DFT results

With r2SCAN, we obtain for polar Pca2₁ ZrO$_2$ containing Sc on 6.25% of cation sites together with compensating O-site vacancies on 1.56% of O sites (single-domain (001) epitaxial film at -3% in-plane biaxial strain, single Zr$_{30}$Sc$_2$O$_{63}$ SQS, 1 ∥ long axis, 3 ∥ polarization defined relative to the fluorite phase) (remark: not checked against measurements; functionals disagree widely) a piezoelectric tensor component e$_{33}$ of -0.13 C/m2. Calculations on the removal of one surface atom as AlCl3(g) on Al$_2$O$_3$ (amorphous, initially bare) after HCl adsorption to a surface coverage of 7.2 per square nanometer (1.11 nm² supercell) with RPBE//r2SCAN+rVV10 (remark: not checked against measurements; a rebuilt layer, which a real surface needn't reach; an upper bound; one patch of a glass that a learned potential made) yield a removal energy at the easiest site found, with any ligands taken from the surface of 0.94 eV.